single W atom adsorbed on Cu(111) by r2SCAN+rVV10 (remark: this method missed its lab check on barriers) => Ed (hopping, easiest direction) 0.017 eV
isolated Co adatom on a pseudomorphic W monolayer on Mo(110) by PBEsol (remark: not checked against measurements; functionals disagree on its spin; the added element's arrangement is assumed) => Ed (hopping, easiest direction) 0.643 eV